* Co3MoN4 [P-43m], species: N2, start: crystal: DFT-r2SCAN mass that the first step gives off as N2 8.5 %